Crystal & Case & Method & Result \\
\hline
CF3C(O)2CHCO adsorbed on Cu(111) & - & rev-vdW-DF2 & nearest surface Cu distance from adsorbate O 1.99 Å; maximum O-C bond length within the adsorbate 1.40 Å; longest C–C bond in the adsorbed species 1.56 Å; maximum C-F bond length within the adsorbate 1.36 Å \\
gaseous NbO(OH)2 & name: dihydroxooxoniobium & ωB97M-V//ωB97X-D3(BJ) & Nb 4d character of the orbital vacated on vertical ionization 62 %; Nb 5s character of the orbital vacated on vertical ionization 24 %; O 2p character of the orbital vacated on vertical ionization 9 %; weight of the vertical-ionisation hole orbital outside the span of the occupied free-atom shells 5 %; r.m.s. radius of the orbital that loses an electron on vertical ionisation 1.5 Å \\